interstitial N at the coincidence interface of tetragonal MoSi2(110) with Ru(0001), most stable interstitial site, one solute atom per 1.24 nm², matched at 7:19 surface cells, rotated by 4.2°, Ru strained by 1.6% and 1.3%; DFT-r2SCAN (remark: not checked against measurements; an idealized interface, with no sites tried inside the Ru); E_seg relative to a bulk MoSi₂ interstitial site (negative = bound) -2.54 eV
interstitial N at the (103)[010] symmetric tilt grain boundary in C11b MoSi2, most stable interstitial site, one solute atom per 0.99 nm²; DFT-r2SCAN (remark: not checked against measurements); E_seg relative to a bulk MoSi₂ interstitial site (negative = bound) -1.38 eV
tetragonal MoSi₂(110)/TiN(111) CSL heterointerface (Ti-terminated TiN) with interstitial N, most stable interstitial site, one solute atom per 0.71 nm², matched at 4:9 surface cells, rotated by 0.1°, TiN strained by 0.9% and 0.6%; DFT-r2SCAN (remark: not checked against measurements; an idealized interface, with no sites tried inside the TiN); E_seg relative to a bulk MoSi₂ interstitial site (negative = bound) -3.84 eV
O incorporated interstitially at the interface of a commensurate heterostructure of tetragonal MoSi₂(110) and N-terminated WC-type TaN(0001), one solute atom per 0.71 nm², matched at 4:9 surface cells, rotated by 0.1°, TaN strained by 2.8% and 2.5%; DFT-r2SCAN (remark: not checked against measurements; an idealized interface, with no sites tried inside the TaN); segregation energy for the energetically preferred site, interstitial solute in bulk MoSi₂ as reference (negative = stable segregation) -4.29 eV
H in an interstitial site at the coincidence boundary between MoSi₂(110) (tetragonal) and SiC(111) (3C polytype, Si-terminated), one solute atom per 0.71 nm², matched at 4:9 surface cells, rotated by 0.1°, SiC strained by -2% and -2.3%; RPBE (remark: not checked against measurements; an idealized interface, with no sites tried inside the SiC); segregation energy for the energetically preferred site, interstitial solute in bulk MoSi₂ as reference (negative = stable segregation) -1.21 eV
interstitial C at the metastable form of the coincidence interface of tetragonal MoSi2(110) with O-terminated α-quartz SiO2(0001), one solute atom per 1.59 nm², matched at 9:7 surface cells, rotated by 19°, SiO2 strained by 4.4% and 4%; RPBE (remark: not checked against measurements; an idealized interface, with no sites tried inside the SiO2; the partner has distorted; the clean interface may be only metastable); segregation energy for the energetically preferred site, interstitial solute in bulk MoSi₂ as reference (negative = stable segregation) -4.10 eV
interstitial H at the coincidence interface of tetragonal MoSi2(110) with bcc Ta(110), one solute atom per 1.06 nm², matched at 3:7 surface cells, rotated by 24.7°, Ta strained by 1.4% and -3.1%; RPBE (remark: not checked against measurements; an idealized interface, with no sites tried inside the Ta); segregation energy for the energetically preferred site, interstitial solute in bulk MoSi₂ as reference (negative = stable segregation) -1.51 eV
interstitial C at the coincidence interface of tetragonal MoSi2(110) with β-Si3N4(0001), one solute atom per 0.53 nm², matched at 3:1 surface cells, rotated by 29.9°, Si3N4 strained by 3.1% and 2.8%; RPBE (remark: not checked against measurements; an idealized interface, with no sites tried inside the Si3N4); segregation energy for the energetically preferred site, interstitial solute in bulk MoSi₂ as reference (negative = stable segregation) -4.41 eV